DFT results

Compound & Symmetry & Theory & Result \\
\hline
SrIrGa$_{4}$ & Pmma & r2SCAN meta-GGA & d$_{NN}$(Ir–Ga) 2.38 angstrom; d$_{NN}$(Sr–Ir) 3.14 angstrom \\
LiBiSe$_{2}$ & R-3m & r2SCAN meta-GGA & d$_{NN}$(Li–Se) 2.85 angstrom; d$_{NN}$(Bi–Se) 2.95 angstrom \\
Rb2ZrS4 & Pbca & r2SCAN+rVV10 & distance between nearest sulfur atoms 2.11 angstrom; d$_{NN}$(Zr–S) 2.50 angstrom; d$_{NN}$(Rb–S) 3.16 angstrom \\
Co$_{3}$Ga$_{2}$ & P4/mmm & r2SCAN meta-GGA & distance between nearest cobalt atoms 2.43 angstrom; d$_{NN}$(Co–Ga) 2.47 angstrom \\
Tl$_{2}$AgScCl$_{6}$ & I4/m & r2SCAN+rVV10 & d$_{NN}$(Sc–Cl) 2.47 angstrom; d$_{NN}$(Ag–Cl) 2.65 angstrom; d$_{NN}$(Tl–Cl) 3.24 angstrom \\
CsLiBaP2O7 & P21/c & r2SCAN meta-GGA & d$_{NN}$(P–O) 1.51 angstrom; d$_{NN}$(Li–O) 1.89 angstrom; d$_{NN}$(Ba–O) 2.62 angstrom; d$_{NN}$(Cs–O) 3.03 angstrom \\
Sc2ZrRh3Si3 & Amm2 & r2SCAN meta-GGA & d$_{NN}$(Rh–Si) 2.49 angstrom; d$_{NN}$(Sc–Si) 2.73 angstrom; d$_{NN}$(Zr–Si) 2.75 angstrom \\
Cs$_{8}$Au$_{3}$Br$_{4}$Cl & R-3m & r2SCAN+rVV10 & d$_{NN}$(Cs–Cl) 3.52 angstrom; d$_{NN}$(Cs–Au) 3.57 angstrom; d$_{NN}$(Cs–Br) 3.58 angstrom \\
K$_{2}$SbF$_{5}$ (potassium pentafluoroantimonate(III)) & P2$_{1}$/c & r2SCAN meta-GGA & d$_{NN}$(Sb–F) 1.97 angstrom; d$_{NN}$(K–F) 2.58 angstrom \\
Ba$_{3}$Te$_{2}$Se & P-3m1 & r2SCAN+rVV10 & d$_{NN}$(Ba–Se) 3.35 angstrom; d$_{NN}$(Ba–Te) 3.48 angstrom \\
ScFe$_{2}$GeC & Cmcm & r2SCAN meta-GGA & d$_{NN}$(Fe–C) 1.78 angstrom; d$_{NN}$(Fe–Ge) 2.37 angstrom; d$_{NN}$(Sc–C) 2.47 angstrom \\
TlCu$_{2}$O$_{2}$ & Imma & r2SCAN meta-GGA & d$_{NN}$(Cu–O) 1.82 angstrom; d$_{NN}$(Tl–O) 2.45 angstrom \\
Cs2KHgBr5 & Cmc21 & r2SCAN+rVV10 & d$_{NN}$(Hg–Br) 2.64 angstrom; d$_{NN}$(K–Br) 3.17 angstrom; d$_{NN}$(Cs–Br) 3.47 angstrom \\
KHgBr & P4/nmm & r2SCAN+rVV10 & distance between nearest mercury atoms 3.18 angstrom; d$_{NN}$(K–Br) 3.18 angstrom \\
KTlIn$_{2}$I$_{4}$ & P2/m & r2SCAN+rVV10 & d$_{NN}$(In–I) 3.46 angstrom; d$_{NN}$(K–I) 3.47 angstrom; d$_{NN}$(Tl–I) 3.49 angstrom \\
Mo$_{2}$NCl$_{7}$ & P-1 & r2SCAN+U+rVV10 & d$_{NN}$(Mo–N) 1.71 angstrom; d$_{NN}$(Mo–Cl) 2.26 angstrom \\
La$_{4}$IrCu & P2$_{1}$/m & r2SCAN meta-GGA & d$_{NN}$(La–Ir) 2.79 angstrom; d$_{NN}$(La–Cu) 2.94 angstrom \\
Li$_{2}$Pb$_{3}$ThTe$_{6}$ & C2/m & r2SCAN+rVV10 & d$_{NN}$(Li–Te) 3.05 angstrom; d$_{NN}$(Th–Te) 3.11 angstrom; d$_{NN}$(Pb–Te) 3.20 angstrom \\
Mg$_{6}$Ir$_{5}$Zn & Cmmm & r2SCAN meta-GGA & d$_{NN}$(Mg–Ir) 2.63 angstrom; d$_{NN}$(Mg–Zn) 2.72 angstrom \\
SrRh$_{2}$O$_{4}$ & Pmmn & r2SCAN meta-GGA & d$_{NN}$(Rh–O) 2.04 angstrom; d$_{NN}$(Sr–O) 2.43 angstrom \\
ordered Ta0.5Nb0.5CuAl & Amm2, No. 38 & r2SCAN meta-GGA & distance between nearest copper atoms 2.38 angstrom; d$_{NN}$(Cu–Al) 2.42 angstrom; d$_{NN}$(Ta–Cu) 2.85 angstrom; d$_{NN}$(Nb–Al) 2.87 angstrom \\
YTiS$_{3}$ & P2$_{1}$/c & r2SCAN meta-GGA & d$_{NN}$(Ti–S) 2.36 angstrom; d$_{NN}$(Y–S) 2.80 angstrom \\
SrGaOsO$_{5}$ & C2/c & r2SCAN meta-GGA & d$_{NN}$(Ga–O) 1.84 angstrom; d$_{NN}$(Os–O) 1.90 angstrom; d$_{NN}$(Sr–O) 2.51 angstrom \\
SrPdSi & P-6m2 & r2SCAN meta-GGA & d$_{NN}$(Pd–Si) 2.40 angstrom; d$_{NN}$(Sr–Si) 3.36 angstrom \\